Computed values

We ran r2SCAN meta-GGA on YScPdGa [Amm2, #38] and found that its reflectance (450 nm) is 47 %, its reflectance (550 nm) is 55 %, its reflectance (633 nm) is 54 % and its reflectance (650 nm) is 54 %.
When YSc4O [Cmcm, #63] is calculated with r2SCAN meta-GGA, the reflectance (450 nm) is 49 %, the reflectance (550 nm) is 50 %, the reflectance (633 nm) is 53 % and the reflectance (650 nm) is 53 %.
We ran r2SCAN meta-GGA on Sr3Pd4In4 [I-43m, #217] and found that its reflectance (450 nm) is 49 %, its reflectance (550 nm) is 44 %, its reflectance (633 nm) is 56 % and its reflectance (650 nm) is 61 %.
We ran r2SCAN meta-GGA on IrSnBi [F-43m, #216] and found that its reflectance (450 nm) is 44 %, its reflectance (550 nm) is 55 %, its reflectance (633 nm) is 53 % and its reflectance (650 nm) is 54 %.